Simulation summary

| formula | symmetry | theory | F_vib(50 K) [meV atom⁻¹] | F_vib(100 K) [meV atom⁻¹] | F_vib(200 K) [meV atom⁻¹] | F_vib(298 K) [meV atom⁻¹] | F_vib(600 K) [meV atom⁻¹] | F_vib(1000 K) [meV atom⁻¹] |
|---|---|---|---|---|---|---|---|---|
| RhV | Cmmm, orthorhombic | r²SCAN | 36 | 34 | 19 | -6 | -125 | -342 |
| Y2CF2 | P-3m1, trigonal | r²SCAN | 50 | 49 | 38 | 18 | -81 | -271 |
| MgB4O7 | Cmcm, orthorhombic | r²SCAN | 125 | 124 | 122 | 116 | 73 | -31 |
| HgCu2SiTe2Se2 | Fmm2, orthorhombic | r2SCAN+rVV10 | 26 | 19 | -7 | -43 | -199 | -465 |
| Sr2NbWN5 | Cmc21 | r²SCAN | 66 | 63 | 52 | 33 | -61 | -241 |
| Pb2(CO3)Cl2 | P4/mbm | r²SCAN | 64 | 58 | 37 | 7 | -120 | -344 |
| MoV2CrO6 | R3, rhombohedral | r2SCAN+U | 72 | 71 | 65 | 52 | -22 | -175 |
| ScYGdSbO7 | Imma, orthorhombic | r²SCAN | 65 | 63 | 54 | 37 | -50 | -222 |
| ThCr2Si2-type Pd2LaAs2 | - | r²SCAN | 20 | 13 | -15 | -54 | -219 | -498 |
| SnInAgTe4 | I-4, tetragonal | r2SCAN+rVV10 | 17 | 9 | -23 | -66 | -243 | -538 |
| W2NCl8 | P-1, triclinic | r2SCAN+U+rVV10 | 38 | 34 | 15 | -15 | -145 | -376 |
| In2BaSe2S2 | Cccm, orthorhombic | r2SCAN+rVV10 | 27 | 21 | -3 | -38 | -187 | -446 |
| AgBa2SbO6 | I4/m, tetragonal | r²SCAN | 52 | 49 | 36 | 13 | -94 | -293 |
| ScCuGe | P-62m | r²SCAN | 33 | 30 | 13 | -14 | -141 | -368 |
| Ag2SrS2 | P-3m1, trigonal | r²SCAN | 24 | 17 | -9 | -47 | -205 | -475 |
| perovskite CoKF3 | - | r2SCAN+U | 41 | 38 | 23 | -2 | -119 | -333 |
| 1T-TiTe2 | P-3m1 | r2SCAN+rVV10 | 24 | 19 | -5 | -40 | -191 | -452 |
| AlBa3HO4 | Pnma, orthorhombic | r²SCAN | 60 | 57 | 43 | 20 | -85 | -281 |
| BiInO3 | Pnma | r²SCAN | 50 | 47 | 33 | 10 | -98 | -300 |
| BiTlPo2 | R-3m, rhombohedral | r2SCAN+rVV10 | 8 | -5 | -48 | -102 | -315 | -657 |
| BrCl | Cmcm | r2SCAN+rVV10 | 24 | 17 | -10 | -48 | -207 | -478 |
| ordered In0.75Al0.25N | Cm, monoclinic | r²SCAN | 70 | 68 | 58 | 42 | -44 | -212 |
| TcCl3 | R-3m | r2SCAN+rVV10 | 38 | 35 | 19 | -8 | -131 | -352 |
| CrHoTeO6 | P-31c, trigonal | r2SCAN+U | 74 | 72 | 65 | 50 | -28 | -187 |